P-6m2 NbN(10-12) on Fm-3m NiO(100) was studied in r²SCAN+rVV10 (remark: this method failed a lab check: work of separation), where its work of separation equals 3.01 J/m².
Cmc21 Cs2Se3(110) on R-3m NaYS2(0001), fit 3 was studied in r²SCAN+rVV10, where its work of separation equals 0.467 J/m², its shortest distance across equals 2.82 Å and its interface dipole equals 0.924 eV.
monoclinic Y2GeO5 (110) covered by tetragonal HfO2 (001) was studied in r²SCAN+rVV10, where its work of separation equals 1.48 J/m², its shortest distance across equals 1.83 Å and its interface dipole equals 0.301 eV.
hexagonal Hf (10-10) covered by monoclinic MoTe2 (001) was studied in r²SCAN+rVV10, where its work of separation equals 1.79 J/m², its shortest distance across equals 2.77 Å and its contact potential equals 0.618 eV.
Within r²SCAN+rVV10, P63/mmc Ti2AlC(0001) on Pm-3m LaZn(110), fit 2 is found to have a work of separation of 2.76 J/m², a shortest distance across of 2.72 Å and a contact potential of 1.67 eV.
Within r²SCAN+rVV10, tetragonal MgF2 (110) covered by tetragonal SnO2 (100) is found to have a work of separation of 0.648 J/m², a shortest distance across of 1.97 Å and an interface dipole of -0.196 eV.
cubic ScPdSb (110) covered by cubic Li (110) was studied in r²SCAN+rVV10 (remark: this method failed a lab check: work of separation), where its work of separation equals 1.57 J/m².
Fm-3m BaSe(100) on Fm-3m SrTe(100), fit 2 was studied in r²SCAN+rVV10, where its work of separation equals 0.319 J/m², its shortest distance across equals 3.34 Å and its interface dipole equals -0.312 eV.
Pm-3m RuAl(110) on P4/mmm NbIr(110), fit 3 was studied in r²SCAN+rVV10, where its work of separation equals 5.10 J/m², its shortest distance across equals 2.45 Å and its contact potential equals 0.198 eV.
orthorhombic LaRh (010) covered by tetragonal Hf2Si (001) was studied in r²SCAN+rVV10, where its work of separation equals 2.72 J/m², its shortest distance across equals 2.63 Å and its contact potential equals 1.62 eV.
Within r²SCAN+rVV10, cubic PbTiO3 (100) covered by cubic ZnSe2 (100) is found to have a work of separation of 0.454 J/m², a shortest distance across of 2.81 Å and an interface dipole of -0.253 eV.
P63/mmc WS2(0001) on R-3c Al2O3(0001), fit 2 was studied in r²SCAN+rVV10, where its work of separation equals 0.457 J/m², its shortest distance across equals 2.67 Å and its interface dipole equals -0.467 eV.
tetragonal SnO2 (100) covered by tetragonal AlGaAs2 (100) [zincblende (110)] was studied in r²SCAN+rVV10, where its work of separation equals 1.47 J/m², its shortest distance across equals 1.74 Å and its interface dipole equals -0.572 eV.
Within r²SCAN+rVV10, cubic InP (111)B covered by hexagonal Na3As (0001) is found to have a work of separation of 1.11 J/m², a shortest distance across of 2.55 Å and an interface dipole of -1.64 eV.
tetragonal CuGaSe2 (110) covered by cubic TmNiSb (110) was studied in r²SCAN+rVV10, where its work of separation equals 1.36 J/m², its shortest distance across equals 2.27 Å and its interface dipole equals -1.05 eV.
Within r²SCAN+rVV10, tetragonal AlInAs2 (100) [zincblende (110)] covered by monoclinic TiS3 (001) is found to have a work of separation of 0.293 J/m², a shortest distance across of 3.46 Å and an interface dipole of -0.0147 eV.
orthorhombic LaOS (110) covered by rhombohedral PtCoO2 (01-12) was studied in r²SCAN+rVV10 (remark: this method failed a lab check: work of separation), where its work of separation equals 1.19 J/m².
Within r²SCAN+rVV10, Fd-3m Ge(100) on I-4 Hg2GeSe4(001) is found to have a work of separation of 0.773 J/m², a shortest distance across of 2.35 Å and an interface dipole of -0.509 eV.
cubic Ge (111) covered by cubic Rb2TeCl6 (111) was studied in r²SCAN+rVV10, where its work of separation equals 0.499 J/m², its shortest distance across equals 2.27 Å and its interface dipole equals -0.616 eV.
Within r²SCAN+rVV10, the ZrCl2 homobilayer is found to have a work of separation of 0.252 J/m², a shear stiffness of 13.2 GPa/nm and a gap between the layers' outermost nuclei of 3.05 Å.
Within r²SCAN+rVV10, monoclinic Nb2O5 (100) covered by orthorhombic NaMgF3 (001) is found to have a work of separation of 0.768 J/m², a shortest distance across of 2.01 Å and an interface dipole of -0.943 eV.
I4/mmm Sr2TiO4(001) on Ibam SiS2(010) was studied in r²SCAN+rVV10, where its work of separation equals 0.287 J/m², its shortest distance across equals 3.24 Å and its interface dipole equals 0.153 eV.
hexagonal GaN (10-10) covered by tetragonal CaMoO4 (101) was studied in r²SCAN+rVV10, where its work of separation equals 0.948 J/m², its shortest distance across equals 1.94 Å and its interface dipole equals -1.52 eV.
Imma Ca3GeO(110) on Pnma SrZnO2(001), fit 2 was studied in r²SCAN+rVV10, where its work of separation equals 2.17 J/m², its shortest distance across equals 2.01 Å and its interface dipole equals 0.863 eV.